Formula; Case; Functional; Remark; Result
the gas-phase ligand exchange Cu(P(CH3)3)Cp + AlH3 → CuH(P(CH3)3) + AlH2Cp; -; PBE0-D3(BJ)//ωB97X-D3(BJ); not checked against measurements; ΔH_r(T = 298 K) 27.0 kJ/mol
gas-phase reaction Al(EtCp) → AlH + cyclo[C(CHCH3)CHCHCHCH]; -; optB88-vdW//PBE0-D3(BJ); not checked against measurements; ΔH_r(T = 298 K) 260.6 kJ/mol
reaction WCl5(g) + SiHCl3(g) → W(SiCl3)Cl4(g) + HCl(g); -; CCSD(T)//ωB97X-D3(BJ); "not checked against measurements; strong spin-orbit coupling is left out"; ΔH_r(T = 298 K) 74.2 kJ/mol
gas-phase reaction MoOF4 + cyclo[OSiH2OSiH2OSiH2] → MoO(OSiH2OSiH2OSiH2F)F3; "second reactant: a molecular model of a siloxane ring of three Si; surface modeled: silica"; PBE0-D3(BJ)//ωB97X-D3(BJ); "not checked against measurements; the new group bends back onto the metal, which a surface may not allow"; ΔH_r(T = 298 K) -79.6 kJ/mol
gas-phase reaction Si2H6 + HF → SiH2(SiH3)F + H2; -; ωB97M(2)//PBE0-D3(BJ); -; 298 K reaction enthalpy -102.2 kJ/mol
gas-phase ligand exchange Al(N(CH3)2)3 + BH3 → AlH(N(CH3)2)2 + BH2N(CH3)2; -; PW6B95-D3(BJ)//ωB97X-D3(BJ); not checked against measurements; ΔH_r(T = 298 K) -95.5 kJ/mol
vapor-phase abstraction reaction of WCl6 with hydrogen atoms producing WCl5 and HCl; -; r2SCAN-D4//ωB97X-D3(BJ); "the same calculation in ωB97M-V missed its lab check on transition metals' reaction enthalpies; strong spin-orbit coupling is left out"; ΔH_r(T = 298 K) -179.4 kJ/mol
formation of W(HCOO)(OH)Cl2 from WO2Cl2 and HCHO via gas-phase addition; -; CCSD(T)//ωB97X-D3(BJ); "not checked against measurements; strong spin-orbit coupling is left out"; ΔH_r(T = 298 K) 77.2 kJ/mol
the gas-phase insertion GaF3 + SiCl2 → Ga(SiCl2F)F2; -; CCSD(T)//ωB97X-D3(BJ); -; ΔH_r(T = 298 K) -229.7 kJ/mol
the gas-phase reaction GeH3(iBu) → GeH2 + isobutane; -; r2SCAN-D4//PBE0-D3(BJ); not checked against measurements; 298 K reaction enthalpy 143.9 kJ/mol
gas-phase reaction La(OMe)3 + H2O → La(OH)(OMe)2 + MeOH; -; ωB97M(2)//PBE0-D3(BJ); not checked against measurements; 298 K reaction enthalpy 5.7 kJ/mol
gas-phase abstraction pathway from GeCl4 + SiCl3 to GeCl3 + SiCl4; -; PW6B95-D3(BJ)//ωB97X-D3(BJ); -; ΔH_r(T = 298 K) -77.3 kJ/mol
gas-phase reaction CHCOH → CHCO + H; -; ωB97M-V//PBE0-D3(BJ); -; ΔH_r(T = 298 K) 293.7 kJ/mol
gas-phase reaction WOCl4 + H2O → WOCl3(OH) + HCl; -; CCSD(T)//PBE0-D3(BJ); not checked against measurements; 298 K reaction enthalpy 0.0 kJ/mol
gas-phase reaction Bi(NMe2)3 → BiH(NMe2)2 + MeN=CH2; -; ωB97M(2)//PBE0-D3(BJ); not checked against measurements; 298 K reaction enthalpy 101.2 kJ/mol
gas-phase reaction As(NiPr2)3 → As(NHiPr)(NiPr2)2 + propene; -; ωB97M(2)//PBE0-D3(BJ); not checked against measurements; 298 K reaction enthalpy 43.6 kJ/mol